{"formula": "hydroxylated rutile SnO2(110), with 4.7 terminal OH and 4.7 bridging OH per nm², after replacing 7.0 OH per nm² by Br", "case": "1.29 nm² cell", "xc": "r²SCAN+rVV10", "remark": "from a provisional projection; sensitive to the slab's thickness", "bond-averaged Br-Sn ICOHP for added Br atoms with Sn coordination number 1 [eV]": -4.83, "avg. Br-Sn bond order from ICOBI, added Br on 1 Sn": 0.73}